Computed values

At the r²SCAN level, KMgAgSe2 in Cmme shows a cell parameter a of 6.246 Å, a unit-cell parameter b of 14.23 Å and a c of 6.241 Å. According to HSE06, O(i)⁰ in Zr8CN7 in P4/mmm (32-atom cell, μi = μi(pure element)) (remark: doubtful: it includes the strain energy of another functional's geometry) has a defect formation enthalpy ΔHf of -0.2 eV. At the mBEEF level, 8H-ZnS in P6_3mc shows a calculated maximum gap around the Fermi energy of 3.032 eV and a calculated occupied-unoccupied gap of 3.032 eV. In experiments on it, the band gap is 3.83 eV (8H). At the HSE06 level, Al2Pd5 in C2/c shows a density of states within about 0.4 eV of the Fermi energy of 0.291 states/eV per atom. According to r²SCAN, Al8GaInAs4Sb6 in Pm has a formation energy per atom of -0.3 eV atom⁻¹. According to GGA-PBEsol, ZnNi2Co3Si9 in C2/m (near configuration) (remark: doubtful) has an energy of the pair relative to the two isolated defects of 0.087 eV. At the r2SCAN+D3(BJ) level, Sn3S4Te2 in C2/m shows a bulk modulus B of 27 GPa. According to GGA-PBEsol, the GaMnGe (0 0 1) surface in I4/mmm (film thickness 11.5 Å) has a density of states within about 0.2 eV of the Fermi energy of 0.721 states/eV per atom, an electron spin polarization in an energy window around EF of -28.13 % and a largest atomic spin magnetic moment of 2.030 Bohr magnetons. According to r2SCAN+SOC, a neutral Pt vacancy (site 2 of 2) in Ti2MnPt2CuAl2 in P-4m2 (32-atom cell) has a density of states within about 0.4 eV of the Fermi energy of 0.382 states/eV per atom. At the r2SCAN+SOC level, the alpha-Bi2Rh (0 1 0) surface (film thickness 13.6 Å) shows a density of states within about 0.2 eV of the Fermi energy of 0.467 states/eV per atom. According to HSE06, the CrRb2Cl4 (1 0 0) surface in I4/mmm (film thickness 5.0 Å) has a calculated bandgap of 2.7 eV. At the GGA-PBEsol level, the Zn6Ni5Mn (0 0 1) surface in Immm (film thickness 5.6 Å) shows an E_surf of 1.8 J/m². According to r2SCAN+D3(BJ), Mg substituting for Sb in BiSbAs2 in R3m (1 in 7) has a cell parameter a of 3.994 Å, a c of 23.90 Å, a mean dopant-site bond length (CN = 3) of 2.690 Å and a volumetric strain based on volume per atom of -2.009 %. According to r2SCAN+SOC, the TlKCl2 (11-20) surface in R3m (film thickness 10.8 Å) (remark: doubtful: it includes the strain energy of another functional's geometry) has an E_surf of 0.2 J/m². According to WC, P(As) (site 1 of 2) in In4NAs3 in Amm2 (substitution level 1/12) (remark: doubtful: it includes the strain energy of another functional's geometry) has an energy of substitution of 0.0 eV. At the r²SCAN level, In(As) in CdAs2 in I4_122 (substitution level 1/16) (remark: doubtful) shows a cell spin magnetic moment of 0.000 Bohr magnetons and a largest atomic spin magnetic moment of 0.000 Bohr magnetons.